CdCo$_{2}$F$_{6}$ in P-31m was studied in r2SCAN+U, where its averaged Cd self-IFC equals 156 N/m, its averaged Co self-IFC equals 215 N/m and its averaged F self-IFC equals 106 N/m.
Within r2SCAN+rVV10, FeOCl-type ZrNBr (absolute temperature 600 K) is found to have a κ$_{L}$ ∥ a (within one 100 nm grain) of 4.9 W/m·K, a lattice thermal conductivity κ$_{L}$ of an individual 100 nm crystallite along the b axis of 4.1 W/m·K and a c-axis κ$_{ph}$ within one 100 nm crystallite of 0.34 W/m·K.